Simulation summary

AlPSSe3 [P1, no. 1] by r2SCAN+rVV10 shifted to the HSE06 gap -> theoretical blueshift of the absorption onset from the bandgap 0.72 eV, E_onset (direct absorption, α = 10/μm) 3.64 eV, direct-transition absorption coefficient α(589 nm) 0.00 per μm, ideal PCE at 0.5 μm absorber thickness (direct transitions only) 3.8 %
As2Ba2Zn [Cmc21, no. 36] by r2SCAN+rVV10 shifted to the HSE06 gap -> theoretical blueshift of the absorption onset from the bandgap 0.60 eV, E_onset (direct absorption, α = 10/μm) 1.84 eV, direct-transition absorption coefficient α(589 nm) 15 per μm, ideal PCE at 0.5 μm absorber thickness (direct transitions only) 15.1 %
NiO6PdTe [P42nm, no. 102] by r2SCAN+U shifted to the HSE06 gap -> theoretical blueshift of the absorption onset from the bandgap 0.35 eV, E_onset (direct absorption, α = 10/μm) 2.52 eV, direct-transition absorption coefficient α(589 nm) 0.052 per μm, ideal PCE at 0.5 μm absorber thickness (direct transitions only) 15.4 %
Ac3Cs3PuS8 [R-3m, no. 166] by r2SCAN+rVV10 shifted to the HSE06 gap -> theoretical blueshift of the absorption onset from the bandgap 0.20 eV, E_onset (direct absorption, α = 10/μm) 4.05 eV, direct-transition absorption coefficient α(589 nm) 0.083 per μm, ideal PCE at 0.5 μm absorber thickness (direct transitions only) 15.2 %
Co2Fe3O24P6Te [P1, no. 1] by r2SCAN+U shifted to the HSE06 gap -> theoretical blueshift of the absorption onset from the bandgap 1.00 eV, E_onset (direct absorption, α = 10/μm) 3.02 eV, direct-transition absorption coefficient α(589 nm) 0.00 per μm, ideal PCE at 0.5 μm absorber thickness (direct transitions only) 7.7 %
Ag2GdSe4Y [Cmm2, no. 35] by r2SCAN shifted to the HSE06 gap -> theoretical blueshift of the absorption onset from the bandgap 0.51 eV, E_onset (direct absorption, α = 10/μm) 2.83 eV, direct-transition absorption coefficient α(589 nm) 0.0069 per μm, ideal PCE at 0.5 μm absorber thickness (direct transitions only) 11.6 %
Sr2Ca2BiSbO [I4mm] by r2SCAN shifted to the HSE06 gap+SOC -> theoretical blueshift of the absorption onset from the bandgap 0.16 eV, E_onset (direct absorption, α = 10/μm) 2.20 eV, direct-transition absorption coefficient α(589 nm) 8.0 per μm, ideal PCE at 0.5 μm absorber thickness (direct transitions only) 25.0 %
B2NiO6Tl [R-3, no. 148] by r2SCAN+U shifted to the HSE06 gap -> theoretical blueshift of the absorption onset from the bandgap 0.10 eV, E_onset (direct absorption, α = 10/μm) 2.01 eV, direct-transition absorption coefficient α(589 nm) 13 per μm, ideal PCE at 0.5 μm absorber thickness (direct transitions only) 24.9 %
GeHg2S [R3m, no. 160] by r2SCAN+rVV10 shifted to the HSE06 gap -> theoretical blueshift of the absorption onset from the bandgap 0.64 eV, E_onset (direct absorption, α = 10/μm) 1.32 eV, direct-transition absorption coefficient α(589 nm) 35 per μm, ideal PCE at 0.5 μm absorber thickness (direct transitions only) 8.8 %
O4SbSn [Cmmm, no. 65] by r2SCAN shifted to the HSE06 gap -> theoretical blueshift of the absorption onset from the bandgap 0.89 eV, E_onset (direct absorption, α = 10/μm) 2.16 eV, direct-transition absorption coefficient α(589 nm) 2.3 per μm, ideal PCE at 0.5 μm absorber thickness (direct transitions only) 10.2 %
F6FeInV [C2, no. 5] by r2SCAN+U shifted to the HSE06 gap -> theoretical blueshift of the absorption onset from the bandgap 0.33 eV, E_onset (direct absorption, α = 10/μm) 5.32 eV, direct-transition absorption coefficient α(589 nm) 0.00 per μm, ideal PCE at 0.5 μm absorber thickness (direct transitions only) 3.6 %
RuSbS [P21/c] by r2SCAN shifted to the HSE06 gap -> theoretical blueshift of the absorption onset from the bandgap 0.22 eV, E_onset (direct absorption, α = 10/μm) 1.88 eV, direct-transition absorption coefficient α(589 nm) 23 per μm, ideal PCE at 0.5 μm absorber thickness (direct transitions only) 23.9 %
palladium difluoride (PdF2) [P21/c, no. 14] by r2SCAN+rVV10 shifted to the HSE06 gap -> theoretical blueshift of the absorption onset from the bandgap 0.13 eV, E_onset (direct absorption, α = 10/μm) 2.92 eV, direct-transition absorption coefficient α(589 nm) 0.00 per μm, ideal PCE at 0.5 μm absorber thickness (direct transitions only) 7.5 %
Ba2CrO5 [I4mm] by r2SCAN shifted to the HSE06 gap -> theoretical blueshift of the absorption onset from the bandgap 0.22 eV, E_onset (direct absorption, α = 10/μm) 3.44 eV, direct-transition absorption coefficient α(589 nm) 0.00 per μm, ideal PCE at 0.5 μm absorber thickness (direct transitions only) 6.6 %
Cd2P3SbSn2 [C2, no. 5] by r2SCAN+rVV10 shifted to the HSE06 gap -> theoretical blueshift of the absorption onset from the bandgap 0.12 eV, E_onset (direct absorption, α = 10/μm) 1.97 eV, direct-transition absorption coefficient α(589 nm) 18 per μm, ideal PCE at 0.5 μm absorber thickness (direct transitions only) 24.0 %
Li4Mn3Sb(PO4)4 [P1] by r2SCAN+U shifted to the HSE06 gap -> theoretical blueshift of the absorption onset from the bandgap 1.16 eV, E_onset (direct absorption, α = 10/μm) 3.73 eV, direct-transition absorption coefficient α(589 nm) 0.00 per μm, ideal PCE at 0.5 μm absorber thickness (direct transitions only) 0.9 %
K3Sc2Te6Ti [C2/m, no. 12] by r2SCAN+rVV10 shifted to the HSE06 gap -> theoretical blueshift of the absorption onset from the bandgap 0.28 eV, E_onset (direct absorption, α = 10/μm) 2.44 eV, direct-transition absorption coefficient α(589 nm) 5.1 per μm, ideal PCE at 0.5 μm absorber thickness (direct transitions only) 22.1 %
Cl6KMnSr [C2/c, no. 15] by r2SCAN+U+rVV10 shifted to the HSE06 gap -> theoretical blueshift of the absorption onset from the bandgap 0.07 eV, E_onset (direct absorption, α = 10/μm) 2.98 eV, direct-transition absorption coefficient α(589 nm) 0.00 per μm, ideal PCE at 0.5 μm absorber thickness (direct transitions only) 11.4 %
CoSb2O6 [P42/mnm] by r2SCAN+U shifted to the HSE06 gap -> theoretical blueshift of the absorption onset from the bandgap 1.25 eV, E_onset (direct absorption, α = 10/μm) 4.27 eV, direct-transition absorption coefficient α(589 nm) 0.016 per μm, ideal PCE at 0.5 μm absorber thickness (direct transitions only) 4.2 %
CaNi2(VO)2(PO4)4 [Pmc21] by r2SCAN+U shifted to the HSE06 gap -> theoretical blueshift of the absorption onset from the bandgap 0.01 eV, E_onset (direct absorption, α = 10/μm) 2.75 eV, direct-transition absorption coefficient α(589 nm) 0.00 per μm, ideal PCE at 0.5 μm absorber thickness (direct transitions only) 12.8 %
AlS [R-3m] by r2SCAN+rVV10 shifted to the HSE06 gap -> theoretical blueshift of the absorption onset from the bandgap 1.15 eV, E_onset (direct absorption, α = 10/μm) 3.65 eV, direct-transition absorption coefficient α(589 nm) 0.00 per μm, ideal PCE at 0.5 μm absorber thickness (direct transitions only) 1.4 %
FeO3Zn [P-1, no. 2] by r2SCAN+U shifted to the HSE06 gap -> theoretical blueshift of the absorption onset from the bandgap 0.14 eV, E_onset (direct absorption, α = 10/μm) 2.15 eV, direct-transition absorption coefficient α(589 nm) 6.2 per μm, ideal PCE at 0.5 μm absorber thickness (direct transitions only) 19.3 %
Ba4MoO12Sn3 [I4/mmm, no. 139] by r2SCAN+U shifted to the HSE06 gap -> theoretical blueshift of the absorption onset from the bandgap 1.50 eV, E_onset (direct absorption, α = 10/μm) 4.07 eV, direct-transition absorption coefficient α(589 nm) 0.038 per μm, ideal PCE at 0.5 μm absorber thickness (direct transitions only) 2.7 %
Na2PaSe6U2 [C2/m, no. 12] by r2SCAN+rVV10 shifted to the HSE06 gap -> theoretical blueshift of the absorption onset from the bandgap 0.05 eV, E_onset (direct absorption, α = 10/μm) 1.03 eV, direct-transition absorption coefficient α(589 nm) 10 per μm, ideal PCE at 0.5 μm absorber thickness (direct transitions only) 25.0 %